Task: estimate the RPBE//r2SCAN+rVV10 result for the reaction Hf* + F* + HCOOH(g) → Hf(HCOO)* + HF(g) at a top Hf atom (originally bonded to already come out onto the surface, 6.3 Å from its site, and has 6 F) on fluorinated monoclinic HfO2(-111), with 18.3 F per nm² (in a rebuilt form of the surface, 1.31 nm² cell) (remark: not checked against measurements; the surface has many rebuilt forms, and lower ones may exist; the surface is metastable, as it has a lower form).
Answer: reaction energy of the ligand's uptake 0.80 eV

Task: estimate the rev-vdW-DF2//r2SCAN+rVV10 result for the reaction AlI* + F* + SiI4(g) → AlI2* + SiFI3(g) at a top Al atom (originally bonded to 5 F) on amorphous AlF3 (1.39 nm² supercell) (remark: not checked against measurements; one site of one small amorphous model).
Answer: reaction energy of the ligand's uptake 0.13 eV

Q: What does HSE06-D3(BJ)//r2SCAN+rVV10 give for the reaction Al* + F* + H2(g) → AlH* + HF(g) at a top Al atom (originally bonded to 3 O and 3 F) on fluorinated α-Al2O3(0001), with 15.3 F per nm² (1.37 nm² cell) (remark: not checked against measurements)?
A: The reaction energy of the ligand's uptake is 1.92 eV.

Q: What does rev-vdW-DF2//r2SCAN+rVV10 give for the reaction Zr(acac)* + F* + Sn(acac)2(g) → Zr(acac)2* + SnF(acac)(g) at the added Zr atom (originally bonded to 6 F) on β-ZrF4(100) bearing one additional ZrF4 unit (1.54 nm² supercell) (remark: not checked against measurements)?
A: The reaction energy of the ligand's uptake is -0.73 eV.